DFT results

Q: What does r2SCAN+rVV10 give for the etch step (*Si)2(*SiF)Si• + IF5(g) → (*Si)2(*SiF)SiF + IF4(g) (the dangling bond taking F from IF5) on (2×1)-reconstructed Si(100) carrying one F on every dimer atom (1.18 nm² cell) (remark: this method missed its lab check on barriers; semilocal DFT tends to lower or remove radicals' barriers)?
A: The intrinsic barrier from the adsorbed state is 0.29 eV, the energy of the transition state relative to the isolated reactants is -0.28 eV, the reverse barrier from the adsorbed products is 1.79 eV and the overall barrier including desorption (largest rise from any state to a later one) is 0.40 eV.

Q: What does HSE06-D3(BJ)//r2SCAN+rVV10 with a ωB97M-V cluster correction give for the etch step (*O)SiF3 + HCOOH(g) → *OH + SiF3(OCHO)(g) (HCOOH breaking the last Si-O back bond; once the site has reacted with 2 HF) on SiO$_2$ (amorphous, OH surface density 4.1/nm²) (at the Si that starts bonded to F at 1.56, F at 1.57, F at 1.57 and O at 1.60 Å, whose 1.60 Å bond breaks, 1.45 nm² cell) (remark: r2SCAN+rVV10 missed its lab check on barriers; a higher saddle may lie on the way; one patch of a glass that a learned potential made; one site of one small amorphous model; the saddle covers only a later part of the step; the surface is metastable, as it has a lower form)?
A: The ΔE‡ relative to the adsorbed reactants is 0.94 eV and the E(TS) − E(separated reactants) is 0.33 eV.